{"compound": "Rh₃IrGe₄", "space_group": "Pm, No. 6", "system": "neutral Ge vacancy (site 3 of 4), 32-atom simulation cell", "method": "DFT (r2SCAN)", "near-Fermi-level density of states (DOS, window half-width ≈ 0.4 eV) [states/eV per atom]": 0.479}
{"compound": "Ni₂HfGe₂(100)", "space_group": "P4/nmm, No. 129", "system": "3.8 Å thick film", "method": "DFT (PBEsol)", "workfunction [eV]": 4.49}
{"compound": "Mo3S4", "space_group": "R-3", "system": "B substituting for S (4-fold site), 1 in 16", "method": "DFT-LDA", "computed ε(lowest unoccupied) − ε(highest occupied) [eV]": 0.000}
{"compound": "SnSiGe2", "space_group": "Pmm2", "system": "neutral Sn-on-Si antisite (site 3 of 3), 32-atom cell, from the pure elements", "method": "AM05", "remark": "doubtful: it includes the strain energy of another functional's geometry", "energy of formation [eV]": -0.10}
{"compound": "Ba₂MgS₂I₂", "space_group": "I4/mmm, No. 139", "method": "MACE-MPA-0 (machine-learned potential)", "V/N [A^3/atom]": 32.6}
{"compound": "Ba₂MgAg₂", "space_group": "P4/mbm, No. 127", "system": "Al substituting for Mg, substitution level 1/6", "method": "HISS", "near-Fermi-level density of states (DOS, window half-width ≈ 0.4 eV) [states/eV per atom]": 0.593}
{"compound": "anti-ThCr2Si2-type La₂BiO₂", "system": "Mo substituting for Bi, substitution level 1/5", "method": "DFT (PBEsol)", "ΔE_sub [eV]": 5.41}
{"compound": "rock-salt scandium nitride", "system": "Ge substituting for Sc, substitution level 1/27", "method": "DFT (PBEsol)", "ΔE_sub [eV]": 5.12}